At the r²SCAN level, ScSi2 in I41/amd shows a plasma frequency along the a axis of 5.6 eV and a c-axis plasma frequency of 2.7 eV.
According to r²SCAN, CuIr2Ca2 in Immm has an unscreened plasma frequency of 4.5 eV, an RMS Fermi speed of 0.68 ×10⁶ m/s, a N(E_F) for both spins of 0.34 per eV per atom, a λ_e-ph of 0.26, an electron-phonon coupling parameter for transport of 0.21 and a λ_tr-weighted median phonon energy of 12 meV.
At the r²SCAN level, Np in Pnma shows a plasma frequency along the a axis of 2.4 eV, a ħω_p,b of 2.6 eV and a c-axis plasma frequency of 2.6 eV.
According to r²SCAN, CdNi4Sc in F-43m has an unscreened plasma frequency of 3.8 eV, an RMS Fermi speed of 0.35 ×10⁶ m/s, an electron–phonon coupling-weighted log-average phonon energy ħω_log of 19 meV, an α²F(ω)/ω-weighted RMS phonon energy of 21 meV, an EPC constant λ × second moment of the phonon energy ⟨ω²⟩ of 65 meV² and a median phonon energy weighted by α²F(ω)/ω of 18 meV.